DFT results

Within one-shot HSE06 on r2SCAN+rVV10 orbitals and geometries, a freestanding (10-10)-oriented film of wurtzite AlN (P63mc, 6 cation layers thick) (3x2 slab supercell without adsorbates) (remark: not checked against measurements; the k-mesh can miss a band edge) is found to have an EA (bulk band edge, mean of both faces) of 1.23 eV.